Computed values

## GeHf₅N₈ in No. 6
PET-OMAD-S+D3(BJ) (machine-learned potential) results
volume per atom: 14.8 Å^3/atom

## P₂CO₅ in No. 44
PBE+D3(BJ) results
volume per atom: 11.7 Å^3/atom

## RuPdIr2Si8 in P2/m, at 2.5 GPa
optB88-vdW results
volume per atom: 15.6 Å^3/atom

## CoNiGeSi in No. 11, +0.75% [001] uniaxial strain
GGA-PBE results
volume per atom: 12.8 Å^3/atom